## one nitrogen atom introduced into the amorphous Mo₂C structure, one cell, lowest-energy site, Mo neighbor distances 2.06, 2.10, 2.11, 2.13, 2.13, 2.24 Å, no zero-point correction
r²SCAN results
remark: not checked against measurements; a cell of the glass isn't fully settled; a learned potential made the glass
solution energy at the most stable site (per atom, from N2 gas): -1.47 eV

## bilayer with ZrS₂ below and SnSSe above, AbC AcB stacking, SnSSe layered S-Sn-Se from the bottom, bottom-up stacking notation, uppercase anions, strained into a commensurate 1×1 cell
HSE06 on r²SCAN+rVV10 geometries results
remark: not checked against measurements
valence band maximum relative to the vacuum above (at Γ): -6.490 eV
share of the valence band maximum on layer 1 from the bottom: 0.00 %
share of the valence band maximum on layer 2 from the bottom: 100 %
conduction band minimum relative to the vacuum above (at M): -4.839 eV
share of the conduction band minimum on layer 1 from the bottom: 3 %
share of the conduction band minimum on layer 2 from the bottom: 97 %